Simulation summary

DFT (LDA) gives VTaC2 (space group P-6, #174) (remark: doubtful: it includes the strain energy of another functional's geometry) a formation energy per atom of 0.0 eV atom⁻¹.
PBE+D3(BJ) predicts that the MgCdSTe (11-20) surface (space group P3m1, #156) (8.6 Å film) has an ionization potential of 5.8 eV.